DFT results

We ran HSE06 on an O atom (bonded to 1 W at 1.77 Å and 1 Zn at 2.22 Å with an angle of 101°; bonded to the added W; 6.4 Å into the amorphous In3GaZn2O8 from the other interface) at W on In's site with added H (charge +4; 7.1 Å into the amorphous In3GaZn2O8 from the interface) in a stack of amorphous In3GaZn2O8 capped with amorphous Al2O3 (remark: one small model of the interface; includes a wider rearrangement of the stack) and found that its ground-state IAO charge of O is -0.70 e.
We ran HISS on an O vacancy near the interface of SiO2 on Si0.75Ge0.25(001) strained to Si (0.9 Å into the Si0.75Ge0.25 from interface 1, total charge 0, reaction: among the atoms of Si-Si + NH3, a step that breaks N-H and forms Si-H) (remark: one path at one site in one model; not checked against measurements) and found that its energy of the initial state with respect to the neutral site plus free NH3 is -0.16 eV and its relative energy of the final state (zero: separated neutral site and NH3 gas molecule) is -0.71 eV.
We ran rev-vdW-DF2 on a Cp overlayer on the (100) face of iridium (surface cell area 1.19 nm²) and found that its eΦ at an adsorbate coverage of 0.8 per nm² is 4.92 eV, its mean Bader charge per adsorbate at 0.8 per nm² is -0.12 e, its eΦ at an adsorbate coverage of 1.7 per nm² is 4.30 eV, its mean Bader charge per adsorbate at 1.7 per nm² is -0.20 e, its eΦ at an adsorbate coverage of 2.5 per nm² is 3.93 eV and its mean Bader charge per adsorbate at 2.5 per nm² is -0.28 e.
When the reaction Zr(CH3)2* + 2 F* → Zr vacancy + ZrF2(CH3)2(g) at a top Zr atom (originally bonded to 6 F; already out on the surface, 6.4 Å from its lattice site) on F-covered monoclinic ZrO2(-111), 18.0 F atoms/nm² (surface: rebuilt, cell area: 1.33 nm²) is calculated with HSE06-D3(BJ)//r2SCAN+rVV10 (remark: not checked against measurements; includes a rearrangement of the surface; the surface has many rebuilt forms, and lower ones may exist; the surface is metastable, as it has a lower form), the etch product desorption energy is 2.14 eV.
When an O atom (bonded to 3 In; 3.01 Å from the defect) at an O vacancy (charge +2; the missing O was bonded to 3 In; nearest metals In at 2.2 Å, In at 2.4 Å, In at 2.6 Å, In at 3.0 Å and In at 3.4 Å) in amorphous In2O3 is calculated with LAK on r2SCAN geometries (remark: such values missed their lab check; a learned potential made the glass), the ¹⁷O C_Q is 4.79 MHz.
We ran r2SCAN with semicore states on an O atom (bonded to 1 In and 2 Ga at 1.87 to 2.08 Å) in amorphous indium-gallium oxide (1:5 In:Ga) (quenched structure 6, no defects) (remark: such values missed their lab check; a learned potential made the glass) and found that its ¹⁷O C_Q is 4.74 MHz.
When indium replacing tantalum at the pure screw (1/2)⟨111⟩ dislocation in cubic Ta (Im-3m) (b = 1/2⟨111⟩, line direction ⟨111⟩, defect spacing of 8.5 Å along the line) is calculated with PBEsol (remark: the same calculation in r2SCAN missed its lab check), the defect–dislocation interaction energy, with attraction counted as positive is 0.04 eV.
We ran optB88-vdW//rev-vdW-DF2 on the reaction AlH2(dmap)* → AlH(dmap)* + H* on Al-terminated Ni2Al3(10-11) (dmap: 1-dimethylamino-2-propoxide) (remark: this method puts whole depositions too far uphill) and found that its reaction energy at infinite separation of the adsorbed species is 0.08 eV.